wurtzite aluminium nitride (P63mc, no. 186)
functional: GW (G₀W₀@PBE)
computed Eg: 5.65 eV
lab value: band gap = 6.1 eV (wurtzite, 0 K)

GaAuSb (P4/nmm)
functional: MACE-MPA-0 (machine-learned potential)
cell volume per atom: 24.3 Å3/atom

Mn2Cu2GeSb (Pmm2, no. 25), under biaxial strain of +1% in the (100) plane
functional: GGA-PBEsol
unit-cell parameter a: 3.695 angstrom
b lattice parameter: 3.872 angstrom
lattice parameter c: 6.213 angstrom
mass density: 8.057 g/cm³
mean nearest-neighbour distance: 2.531 angstrom
d_min(Cu–first shell): 2.513 angstrom

Mn2SSe (C222, no. 21)
functional: SevenNet-l3i5 (machine-learned potential)
remark: doubtful
E_f: -0.45 eV/atom